Q: What does DFT-PBE give for the (11-20) surface of MgCdTe2 (space group R3m) (7.0 Å film)?
A: The ionization energy is 5.49 eV.

Task: estimate the HSE06@PBE result for SnSiC2 (space group P3m1).
Answer: calculated widest gap near the Fermi level 1.847 eV and calculated gap between filled and empty levels 1.847 eV